## Co3Cu3Sn2 (Pmmm)
PBEsol results
atomic volume: 12.9 Å³/atom

## Co2O (P-31m)
PBEsol results
formation energy from the elements: -0.21 eV atom⁻¹

## ordered Sr2AlGeAs0.5P0.5 (Pm)
r2SCANh results
computed band gap E_g: 0.81 eV

## FeIrPt6 (I4/mmm)
LDA results
remark: doubtful: it includes the strain energy of another functional's geometry
formation energy from the elements: -0.07 eV atom⁻¹

## Rh2O3(II)-type ferric oxide, under uniaxial strain of +1% in the [100] direction
PBEsol results
remark: doubtful
elastic strain energy: 1.097 meV per atom
σ_uniaxial (tensile > 0): 4.399 GPa

## NbW2Mo3Co7 (R3m), (0001)-plane biaxial strain: -1.2%
PBEsol results
net magnetization: 0.10 μB/atom

## TiMoS4 (P-6m2), (0001)-plane biaxial strain: +2%
rev-vdW-DF2 results
atomic volume: 18.9 Å³/atom

## Sr2CdGeN (P21/m), on the lattice of Sr2ZnGeN
r2SCAN results
bulk modulus K: 66 GPa

## Sr2PtPd3Ga4 (P-4m2)
PBEsol+SOC results
density of states N(E) averaged over approximately E_F ± 0.2 eV: 0.588 states/eV per atom

## Sc5RhPd4 (P4/mmm), -1% biaxial strain in the (100) plane
PBEsol results
computed band gap E_g: 0.00 eV

## Sr2Ca2Sb2S (I4/mmm)
HSE06 results
atomic volume: 33.0 Å³/atom

## YGe3 (Cmcm), at 8 GPa
r2SCAN results
lattice constant a: 3.895 angstrom
lattice parameter b: 20.47 angstrom
unit-cell parameter c: 3.814 angstrom
D_calc: 6.700 g/cm³
average nearest-neighbour interatomic distance: 2.551 angstrom
minimum first-shell distance around Y: 2.874 angstrom

## C6H3Cl2NO2 (P2_1/m), pressure: 6 GPa
AM05 results
conduction-band effective mass: 1.80 m₀

## Na4K2I5Cl (C2/m), [010]–[001] shear strain: +1.2%
WC results
hole effective mass (harmonic mean over directions): 0.959 m₀

## ordered Cd0.2Zn0.8Se0.2Te0.8 (Cm), [0001]–[1-100] shear strain: +1.2%
r2SCAN results
computed band gap E_g: 0.81 eV

## HgAl4As4Se (R3m), on the lattice of HgGa4As4Se
r2SCAN results
average nearest-neighbour interatomic distance: 2.455 angstrom
avg. NN distance at the Al site (4 neighbors): 2.462 angstrom

## Sn2GePb (I-42d)
r2SCAN results
lattice constant a: 6.456 angstrom
unit-cell parameter c: 12.78 angstrom
D_calc: 6.448 g/cm³
average nearest-neighbour interatomic distance: 2.733 angstrom
minimum first-shell distance around Pb: 2.908 angstrom
maximum first-shell bond length around lead: 2.908 angstrom

## BaPd2S4 (P2_1/m), (001)-plane biaxial strain: +0.8%
r2SCAN results
atomic volume: 22.6 Å³/atom

## C6H12Cl2HgN4S3 (P-1)
rVV10 results
remark: doubtful: the cell isn't fully relaxed
conduction-band effective mass: 1.77 m₀

## Nb6IrCo (I4/mmm)
PBEsol+DMFT results
long-time d-shell moment in the paramagnet (maximum over sites): 0.524 μ_B
maximum instantaneous local moment of a d shell: 1.736 μ_B
m*/m_band: 1.266

## MgSn5Se6 (C2/m), [100]–[010] shear strain: +3.6%
HSE06 results
average nearest-neighbour interatomic distance: 2.824 angstrom
minimum first-shell distance around Se: 2.734 angstrom
maximum first-shell bond length around selenium: 3.306 angstrom

## ScInTe3 (Cmc21)
LDA results
conduction-band effective mass: 0.45 m₀

## Ta4HfW5 (P4/mmm)
PBEsol results
formation energy from the elements: -0.04 eV atom⁻¹

## Y4CdAuZn2 (Pmm2), (100)-plane biaxial strain: +1.5%
r2SCAN results
density of states N(E) averaged over approximately E_F ± 0.2 eV: 0.741 states/eV per atom
elastic strain energy: 3.042 meV per atom
average in-plane stress (σ_xx + σ_yy)/2 (tensile > 0): 1.421 GPa

## 1T''-vanadium ditelluride (C2/m)
HSE06 results
computed band gap E_g: 0.00 eV

## Ni3CuSn3 (Cm)
TM results
remark: doubtful: it includes the strain energy of another functional's geometry
formation energy from the elements: -0.18 eV atom⁻¹

## Ru4FeAl3 (P4/mmm), -1.5% uniaxial strain along [001]
r2SCAN results
density of states N(E) averaged over approximately E_F ± 0.4 eV: 0.627 states/eV per atom
maximum spin magnetic moment on a single atom: 2.813 μ_B
elastic strain energy: 2.882 meV per atom
σ_uniaxial (tensile > 0): -4.216 GPa

## ordered Zn0.25Cd0.5Hg0.25S (I-42m)
PET-OMat-S (machine-learned potential) results
single-crystal elastic constant C44: 29.43 GPa
Hill-averaged Poisson ratio: 0.334
polycrystalline longitudinal sound velocity: 4.013 km/s
shear sound speed (polycrystalline): 2.003 km/s
Debye temperature from elastic wave velocities: 229.8 K

## MoRuCoAl9 (R3)
PET-OMat-S (machine-learned potential) results
atomic volume: 14.7 Å³/atom

## UPdCu4 (F-43m)
MACE-MPA-0 (machine-learned potential) results
atomic volume: 14.8 Å³/atom

## hexagonal barium fluoride, pressure: 12 GPa
PBEsol results
conduction-band effective mass: 0.53 m₀

## C8H8BrNO2 (P2_1), pressure: 1 GPa
r2SCAN+D3(BJ) results
lowest zone-center optical phonon frequency (negative if imaginary): 31.21 cm⁻¹